| Crystal | Symmetry | System | Functional | net magnetic moment μ [μB/atom] |
|---|---|---|---|---|
| (1 0 0) tetragonal ScMnPt₂ surface | I4/mmm, #139 | d_slab = 4.1 Å | PBEsol | 1.11 |
| tetragonal Zr₄CoAg | P4/mmm, #123 | - | vdW-DF-C09 | 0.00 |
| (112̄0) rhombohedral NiCu₃ surface | R3̄m, #166 | d_slab = 5.0 Å | r2SCAN | 0.14 |
| tetragonal Co₂NiGa | P4/mmm, #123 | - | PBEsol | 0.73 |